First-principles data

| compound | case | method | remark | shortest adsorbate-to-substrate I–Sc bond distance [Å] | length of the longest Al-I bond within the adsorbed species [Å] |
|---|---|---|---|---|---|
| AlI3 adsorbed on Al/Sc-terminated Al3Sc(111) precovered with 4.3 N(CH3)2 per nm² | 1.16 nm² cell | rev-vdW-DF2 | an adsorbed state may be short-lived | 3.14 | 2.58 |